Computed values

Compound, Space group, Method, Mean electron mass [m_e]
Bi2GaSe4Cl, No. 12, r²SCAN+rVV10, 0.27